First-principles data

A magnesium substitutional on silicon neighboring a nitrogen substitutional on carbon in 4H-silicon carbide (P6_3mc) (4H host, C-sublattice h site and Si-sublattice k site, 0 charge state, spin-1/2, near-C1 symmetry) was studied in hybrid DFT (HSE06), where its combined contribution of all carbon atoms to the net spin magnetisation equals 0.91 electrons, its combined contribution of all magnesium atoms to the net spin magnetisation equals 0.05 electrons, its combined contribution of all nitrogen atoms to the net spin magnetisation equals 0.01 electrons and its combined contribution of all silicon atoms to the net spin magnetisation equals 0.03 electrons.
Within PBEsol on HSE06 geometries, a substitutional tin dopant neighboring a single vacancy in diamond (carbon) (defect charge 0, electronic spin 1, close to trigonal D_3d symmetry) is found to have a combined contribution of all carbon atoms to the net spin magnetisation of 1.96 electrons and a combined contribution of all tin atoms to the net spin magnetisation of 0.04 electrons.